Relaxed structures from a DFT study of the reaction Si3H8* → SiH3SiH2* + SiH3* on Si-terminated NbSi2(10-12) precovered with 16.9 Nb per nm²

They can include metastable forms and reference structures, such as a clean host or a free molecule. Learned potentials proposed many of the starting structures, and made any amorphous part.

A slab (Nb53Si60), relaxed in rev-vdW-DF2 with the first 45 atoms held:
113
Lattice="14.3393 0 0 -4.658 10.7008 0 0 0 30" pbc="T T F"
Si 10.837 1.617 6
Si 6.56 2.243 6.037
Si -0.275 5.184 6
Si 9.787 5.81 6.037
Si 2.952 8.751 6
Si -1.325 9.377 6.037
Si 13.782 0.504 6.487
Si 2.67 4.071 6.487
Si 5.897 7.638 6.487
Nb 8.364 0.541 6.881
Si 4.105 1.081 6.863
Nb 11.592 4.108 6.881
Si 7.332 4.648 6.863
Nb 0.479 7.674 6.881
Si 10.559 8.215 6.863
Nb 0.284 2.986 7.313
Nb 3.511 6.553 7.313
Nb 6.738 10.12 7.313
Nb 1.702 0.082 7.744
Nb 4.929 3.648 7.744
Nb 8.156 7.215 7.744
Si 9.119 3.031 7.763
Si -1.993 6.598 7.763
Si 1.234 10.165 7.763
Si 12.238 1.901 8.138
Si 1.126 5.468 8.138
Si 4.353 9.035 8.138
Si 6.803 2.023 8.588
Si 2.526 2.649 8.626
Si 10.03 5.59 8.588
Si 5.753 6.216 8.626
Si -1.082 9.157 8.588
Si 8.981 9.783 8.626
Si 9.748 0.911 9.076
Si -1.364 4.478 9.076
Si 1.863 8.045 9.076
Nb 4.331 0.947 9.47
Si 0.071 1.487 9.451
Nb 7.558 4.514 9.47
Si 3.298 5.054 9.451
Nb 10.785 8.081 9.47
Si 6.525 8.621 9.451
Nb 10.589 3.393 9.901
Nb -0.523 6.96 9.901
Nb 2.704 10.526 9.901
Nb 12.003 0.466 10.34
Si 5.073 3.435 10.342
Nb 0.898 4.047 10.354
Si 8.302 6.995 10.36
Nb 4.122 7.6 10.367
Si -2.804 10.559 10.397
Si 8.208 2.309 10.671
Si 11.422 5.883 10.687
Si 0.305 9.437 10.693
Si 2.749 2.394 11.215
Si 12.872 2.99 11.171
Si 6.008 5.98 11.221
Si 1.728 6.596 11.201
Si 9.223 9.533 11.201
Si 4.98 10.108 11.193
Si 5.75 1.281 11.578
Si 8.952 4.804 11.615
Si -2.188 8.394 11.652
Si 10.325 1.949 12.022
Si -0.786 5.523 12.032
Si 2.433 9.081 12.041
Nb 3.527 4.91 12.099
Nb 0.299 1.308 12.196
Nb 6.78 8.47 12.186
Nb 6.597 3.717 12.433
Nb 3.414 0.206 12.48
Nb 9.785 7.233 12.507
Nb 8.029 0.857 12.772
Nb 11.235 4.411 12.763
Nb 0.098 8.032 12.83
Si 12.14 0.359 12.91
Si 1.032 3.883 12.941
Si 4.214 7.439 12.982
Si 3.922 2.724 13.41
Si 7.072 6.227 13.566
Si 9.657 9.643 13.624
Si 12.916 2.883 13.729
Si 1.789 6.443 13.798
Si 4.922 9.909 13.815
Nb 5.798 1.121 14.179
Nb 8.974 4.659 14.268
Nb -2.36 8.365 14.271
Nb 10.437 1.796 14.563
Nb -0.672 5.457 14.569
Nb 2.5 8.998 14.597
Si 7.722 2.598 14.748
Si 10.997 6.099 14.714
Si -0.3 9.831 14.726
Nb 1.794 0.374 14.765
Nb 5.491 4.313 14.879
Nb 2.516 4.326 15.027
Nb 5.635 7.745 15.087
Nb 13.402 0.905 15.201
Nb 8.879 7.632 15.18
Nb 7.018 9.846 15.151
Nb 0.504 2.925 15.392
Nb 3.589 6.497 15.663
Nb 3.846 1.689 15.895
Nb 11.657 3.896 15.921
Nb 0.423 7.665 15.946
Nb 8.325 0.396 15.979
Nb 7.277 5.478 16.333
Nb -1.965 6.827 16.73
Nb 9.153 3.083 16.823
Nb -1.729 9.542 16.843
Nb 1.116 10.331 16.806
Nb 6.25 2.379 16.871
Nb 9.708 5.74 17.046
